{"compound": "the aqueous cleavage of the P-O bond of PO(OH)2-OPO(OH)2 (a cluster model of phosphosilicate glass) by HF with H3O⁺", "system": "3 further explicit waters, etchant at 1 mol/L, its parts already together, associative path", "method": "ωB97M-V/SMD//B3LYP-D4", "remark": "this method missed its lab check", "gas-phase ΔEel part of the activation Gibbs energy at 25 °C [kJ mol⁻¹]": 79.6, "ΔΔG‡_solv (continuum model, 25 °C) [kJ mol⁻¹]": 1.5, "zero-point energy contribution to the Gibbs free energy of activation at 25 °C [kJ mol⁻¹]": -6.0, "thermal enthalpy contribution to the Gibbs free energy of activation at 25 °C [kJ mol⁻¹]": -1.6, "ΔG‡ − ΔH‡ at 25 °C (entropic term, −TΔS‡) [kJ mol⁻¹]": 3.7}
{"compound": "Si–Cl bond rupture by F⁻(aq) in the post-halogen-etch silicon model cluster Si(SiH3)3–Cl", "system": "no further explicit waters, etchant at 1 mol/L, direct path with no adduct", "method": "ωB97M-V/SMD//B3LYP-D4", "remark": "this method missed its lab check; rough, as its top isn't a saddle; with so few waters the separated reactants lie too high, so the etchant seems too reactive", "gas-phase ΔEel part of the activation Gibbs energy at 25 °C [kJ mol⁻¹]": -107.3, "ΔΔG‡_solv (continuum model, 25 °C) [kJ mol⁻¹]": 98.7, "zero-point energy contribution to the Gibbs free energy of activation at 25 °C [kJ mol⁻¹]": 2.4, "thermal enthalpy contribution to the Gibbs free energy of activation at 25 °C [kJ mol⁻¹]": -0.8, "ΔG‡ − ΔH‡ at 25 °C (entropic term, −TΔS‡) [kJ mol⁻¹]": 26.1}